First-principles data

Calculations on an O atom (bonded to 2 Ga at 1.81 to 1.85 Å and 2 Zn at 2.18 to 2.27 Å; 3.3 Å from the defect's centre; 3.5 Å into the amorphous InGaZnO4 from the interface) at an O vacancy with added Cl (charge +1; 2.5 Å into the amorphous InGaZnO4 from the interface) in a stack of non-crystalline SiO2 layer over a non-crystalline InGaZnO4 underlayer with HSE06 ΔSCF (remark: atoms' shifts narrowly missed their lab check; one small model of the interface; includes a wider rearrangement of the stack) yield an EB(O 1s, with defect) − EB(O 1s, same atom without defect) of 0.47 eV. Calculations on an O atom (bonded to 3 Al at 1.76 to 1.83 Å; 2.5 Å from the defect's centre; 3.8 Å into the amorphous Al2O3 from the other interface) at an O vacancy (charge +2; 5.1 Å into the amorphous Al2O3 from the interface) in a stack of amorphous HfO2 on amorphous Al2O3 with HSE06 ΔSCF (remark: atoms' shifts narrowly missed their lab check; one small model of the interface; includes a wider rearrangement of the stack) yield an O 1s CLS vs. mean BE inside defect-free a-Al2O3 of 0.51 eV. Calculations on an O atom (neighbours Zn at 1.96 Å (which has 5 O), In at 2.07 Å (5 O), In at 2.25 Å (6 O), In at 2.30 Å (6 O)) in amorphous In-Zn oxide (In:Zn = 2:1) (defect-free, quenched sample 5) with HSE06 ΔSCF on r²SCAN geometries (remark: not checked against measurements; a learned potential made the glass) yield a core-electron binding energy shift ΔCEBE of O 1s from the O mean in the defect-free film of -0.09 eV. Calculations on the O atom (of those within 4 Å) whose 1s level changes most at an O vacancy holding one H (charge -1; with two electrons trapped on metals) in amorphous In-Ga oxide (In:Ga = 1:2) with HSE06 ΔSCF on r²SCAN geometries (remark: not checked against measurements; a learned potential made the glass; without the cell's charged background, about 0.2 eV higher per unit of positive charge; some sites may ionize in a larger cell; some sites aren't minima in HSE06; some sites include a lasting rearrangement of the glass; most sites are probably less stable than at charge +1) yield a mean O 1s binding energy of 25 sites minus that of all O atoms in the defect-free film of -0.26 eV, a shift in O 1s core-electron binding energy (ΔCEBE) from the O average of the film without defects, minimum of 25 sites of -1.19 eV, a highest O 1s core-level shift among 25 sites, relative to the mean O 1s binding energy of the defect-free film of 0.69 eV, a site-averaged O 1s CLS in 3-fold gallium coordination (5 sites, site BE minus mean O BE in the defect-free film) of 0.27 eV, a mean O 1s binding-energy shift of the 6 sites coordinated by 2 In and 1 Ga, referenced to the mean for O in the defect-free film of -0.86 eV and a mean O 1s binding-energy shift of the 3 sites coordinated by 2 In and 2 Ga, referenced to the mean for O in the defect-free film of -0.25 eV. With r²SCAN ΔSCF on r²SCAN+rVV10 geometries, we obtain for an O atom (in C4CoO4; bonded to C; O-C 1.18 Å) of reacted Co2(CO)8 (split into 2 × C4CoO4 (on Co and Si)) on bare CoSi2(111), ending in a Si-Co-Si trilayer (coverage 0.91 per nm²) (remark: not checked against measurements; other products may be lower) a ΔEB(O 1s) + Φ(adsorbate-free surface), relative to the average over 6 O bonded to C in gaseous Co2(CO)8 of -3.76 eV, an initial-state part of the O 1s shift (relative to O bonded to C in gaseous Co2(CO)8, a mean over 6 such atoms, after adding the adsorbate-free surface's work function) of -1.13 eV and a final-state (screening) part of the O 1s shift (relative to O bonded to C in gaseous Co2(CO)8, a mean over 6 such atoms, after adding the adsorbate-free surface's work function) of -2.63 eV. Calculations on an O atom (bonded to 1 H at 0.97 Å, 2 Zn at 1.99 to 2.05 Å and 1 In at 2.22 Å; bonded to the added H; 6.7 Å into the amorphous InGaZn4O7 from the other interface) at interstitial H (charge +1; 6.9 Å into the amorphous InGaZn4O7 from the interface) in a stack of non-crystalline Al2O3 layer over a non-crystalline InGaZn4O7 underlayer with r²SCAN ΔSCF on HSE06 geometries (remark: atoms' shifts narrowly missed their lab check; one small model of the interface; atoms move off their sites) yield an EB(O 1s, with defect) − EB(O 1s, same atom without defect) of 1.93 eV. With r²SCAN ΔSCF on HSE06 geometries, we obtain for an O atom (bonded to 4 Al at 1.77 to 2.15 Å; 4.8 Å from the defect's centre; 5.0 Å into the amorphous Al2O3 from the interface) at an O vacancy (charge +2; 0.8 Å into the amorphous Al2O3 from the interface) in a stack of Al2O3 on cation-terminated In0.5Ga0.5As(001) (remark: atoms' shifts narrowly missed their lab check; one small model of the interface; the alloy is an ordered stand-in; atoms move off their sites) an O 1s CLS vs. mean BE inside defect-free a-Al2O3 of 1.12 eV. With PBEsol ΔSCF on HSE06 geometries, we obtain for an O atom (bonded to 2 Al at 1.72 to 1.73 Å and 1 In at 2.24 Å; 2.9 Å from the defect's centre; 0.6 Å into the amorphous In3GaZn2O8 from the interface) at an O vacancy (charge 0; 1.2 Å into the amorphous Al2O3 from the interface) in a stack of non-crystalline Al2O3 layer over a non-crystalline In3GaZn2O8 underlayer (remark: atoms' shifts narrowly missed their lab check; one small model of the interface) an O 1s CLS vs. mean BE inside defect-free a-In3GaZn2O8 of 0.03 eV, an initial-state term of the O 1s XPS chemical shift, measured from the mean peak position within the amorphous In3GaZn2O8 layer of the model without the defect of -0.85 eV and an O 1s final-state shift, referenced to the mean peak position in the interior of the pristine amorphous In3GaZn2O8 of 0.88 eV. Calculations on an O atom (of a hydroxyl; neighbours In at 2.16 Å (which has 6 O), In at 2.23 Å (5 O), In at 2.51 Å (6 O); H at 0.988 Å; 0.99 Å from the defect) at interstitial H (charge +1; as a hydroxyl; nearest metals Ga at 2.6 Å, In at 2.6 Å, In at 2.8 Å, In at 3.0 Å and In at 3.3 Å) in amorphous In-Ga-Zn oxide (In:Ga:Zn = 4:1:1) with HSE06 ΔSCF on r²SCAN geometries (remark: a learned potential made the glass; the structure isn't a minimum in HSE06; includes a lasting rearrangement of the glass; without the cell's charged background, about 0.2 eV higher per unit of positive charge) yield a core-electron binding energy shift ΔCEBE of O 1s from the O mean in the defect-free film of 1.32 eV. Calculations on an O atom (in C3H9O2Si; bonded to C and Si; accepting an H bond from O; one of 2 alike) of the adsorbed product of the step O-H* + SiMe(OMe)3 → O-SiMe(OMe)2* + MeOH on (101) surface of α-cristobalite SiO2 with a single-silanol density of 4.9 nm⁻² (coverage 0.61 per nm²) with r²SCAN ΔSCF on r²SCAN+rVV10 geometries (remark: not checked against measurements; the product may have lower forms) yield a core-level O 1s binding-energy shift (relative to O bonded to C and Si in gaseous SiMe(OMe)3) of 0.59 eV, an initial-state part of the O 1s shift (relative to O bonded to C and Si in gaseous SiMe(OMe)3) of 1.37 eV and a final-state (screening) part of the O 1s shift (relative to O bonded to C and Si in gaseous SiMe(OMe)3) of -0.78 eV. Calculations on an O atom (neighbours Ga at 1.82 Å (which has 4 O), Ga at 1.86 Å (4 O), Ga at 2.13 Å (5 O); 3.87 Å from the defect) at an O vacancy holding one H (charge -1; as H on metal; the missing O was bonded to 3 Ga; nearest metals Ga at 1.7 Å, Ga at 1.9 Å, Ga at 2.1 Å, Ga at 3.1 Å and Ga at 3.3 Å) in amorphous Ga2O3 with LAK ΔSCF on r²SCAN geometries (remark: not checked against measurements; a learned potential made the glass; metals trap two of the electrons; includes a lasting rearrangement of the glass; without the cell's charged background, about 0.2 eV higher per unit of positive charge) yield a core-electron binding energy shift ΔCEBE of O 1s from the O mean in the defect-free film of -0.05 eV. With r²SCAN ΔSCF on HSE06 geometries, we obtain for an O atom (bonded to 3 Ga at 1.87 to 1.99 Å; 2.9 Å from the defect's centre; 3.1 Å into the β-Ga2O3 from the interface) at an O vacancy (charge +2; 3.1 Å into the β-Ga2O3 from the interface) in a stack of amorphous Al2O3 on (-201) β-Ga2O3 (remark: atoms' shifts narrowly missed their lab check; one small model of the interface; the glass has partly ordered) an O 1s CLS vs. the mean O 1s line in pristine β-Ga2O3 of 0.68 eV. With r²SCAN ΔSCF, we obtain for an O atom (neighbours Ga at 1.84 Å (which has 4 O), Zn at 1.94 Å (4 O), Zn at 2.20 Å (5 O), Zn at 2.40 Å (5 O); 3.26 Å from the defect) at an O vacancy (charge +2; the missing O was bonded to 2 In and 2 Zn; nearest metals Zn at 2.4 Å, In at 2.6 Å, Zn at 2.6 Å, In at 2.7 Å and In at 3.3 Å) in amorphous In-Ga-Zn oxide (In:Ga:Zn = 5:1:3) (remark: not checked against measurements; a learned potential made the glass; includes a lasting rearrangement of the glass; without the cell's charged background, about 0.2 eV higher per unit of positive charge) a core-electron binding energy shift ΔCEBE of O 1s from the O mean in the defect-free film of -0.18 eV. With r²SCAN ΔSCF on HSE06 geometries, we obtain for an O atom (bonded to 2 Zr at 2.06 to 2.22 Å and 2 Hf at 2.11 to 2.38 Å; 2.7 Å from the defect's centre; 2.9 Å into the orthorhombic Hf0.5Zr0.5O2 from the interface) at an O vacancy (charge +2; 4.5 Å into the orthorhombic Hf0.5Zr0.5O2 from the interface) in a stack of orthorhombic Hf0.5Zr0.5O2(100) on amorphous SiO2 (remark: atoms' shifts narrowly missed their lab check; one small model of the interface; the alloy is an ordered stand-in) an EB(O 1s, with defect) − EB(O 1s, same atom without defect) of 0.56 eV. With HSE06 ΔSCF on HSE06+D3(BJ) geometries, we obtain for an O atom (bonded to 4 Hf at 2.02 to 2.71 Å; 2.3 Å from the defect's centre; 4.8 Å into the amorphous HfO2 from the interface) at an O vacancy (charge 0; 5.2 Å into the amorphous HfO2 from the interface) in a stack of amorphous HfO2 on monolayer WS2 (remark: atoms' shifts narrowly missed their lab check; one small model of the interface) an EB(O 1s, with defect) − EB(O 1s, same atom without defect) of 0.04 eV. Calculations on an O atom (in CHO2; bonded to C, and to La of the surface; accepting an H bond from O) of the adsorbed product of the step OH* + HCOOH → O2CH* + H2O on hydroxylated hexagonal La2O3(0001) (10.0 OH/nm²) (coverage 0.83 per nm²) with r²SCAN ΔSCF on r²SCAN+rVV10 geometries (remark: its lab check passed, but had no case like this; one of several forms of this termination; the surface is metastable, as it has a lower form; the substrate's O line converged slowly; the product may have lower forms; a little less sure, as it converged slowly) yield an O 1s BE shift from the substrate signal of 3.82 eV and a core-hole screening contribution to the O 1s BE shift relative to the substrate signal of 1.60 eV.